Simulation summary

diffusion of the interstitial F along the (112)[1-10] symmetric tilt grain boundary in C11b WSi2
functional: r²SCAN
remark: not checked against measurements
defect segregation energy with respect to bulk WSi2 (negative = bound): -3.24 eV

diffusion of the pair of substitutional P and a vacancy on Si sites along the coincidence interface of tetragonal WSi2(110) with Ti-terminated TiN(111), matched at 4:9 surface cells, rotated by 0.2°, TiN strained by 1.2% and 0.4%
functional: GGA-PBEsol
remark: the same calculation in r2SCAN missed its lab check; an idealized interface
defect segregation energy with respect to bulk WSi2 (negative = bound): -1.17 eV